DFT results

compound	space group	system	functional	result
ScTiMn4	F-43m, No. 216	Ta_Sc center, 1 in 4	PBEsol	density of states within about 0.4 eV of the Fermi level 1.215 states/eV per atom; spin polarisation near the Fermi level 19.16 %; net spin moment of the cell 7.521 μB; largest spin moment on one atom 0.575 μB
PdAuIn4	P4/mmm	-	r2SCAN+D3(BJ)-ATM	density of states within about 0.4 eV of the Fermi level 0.347 states/eV per atom
Mg12PdIn3	P4/mmm, No. 123	B_i× center, 32-atom cell	PBEsol	density of states within about 0.4 eV of the Fermi level 0.412 states/eV per atom
Mn4PAs3	Pm, No. 6	-	HSE06	density of states within about 0.4 eV of the Fermi level 0.416 states/eV per atom; spin polarisation near the Fermi level -21.86 %; largest spin moment on one atom 3.188 μB